DFT results

Calculations on the reaction HfCl4 → HfCl3* + Cl* at a full inhibitor layer of acetylacetone (enol) (bound by Hacac → C5H7O2* + ½ H2; 3.4 per nm²) on clean TiN (100) facet (1.78 nm² surface unit cell) with r2SCAN+rVV10 (remark: not checked against measurements; from a constrained structure, not a true saddle; the top may be a constrained point on the way into the layer) yield an ETS relative to the separated reactants of 0.35 eV and a shift of the transition-state energy by the inhibitor, inhibited less uninhibited surface, each at its best site of 2.40 eV.

With rev-vdW-DF2//r2SCAN+rVV10, we obtain for the reaction HfCl4 → HfCl3* + Cl* at a full inhibitor layer of hexafluoroacetylacetone (enol) (bound by Hhfac + OH* → C5HO2F6* + H2O; 2.5 per nm²), less one molecule per cell, on amorphous HfO₂ film surface with an areal OH density of 6.7/nm² (1.19 nm² surface unit cell) (remark: not checked against measurements; one patch of a glass that a learned potential made; the reference layer relaxed to a lower form) an ETS relative to the separated reactants of -0.69 eV, a ΔE‡ (from the adsorbed state) of 0.37 eV, a shift of the transition-state energy by the inhibitor, inhibited less uninhibited surface, each at its best site of 1.07 eV and a reaction energy from the separated reactants to the adsorbed products of -1.43 eV.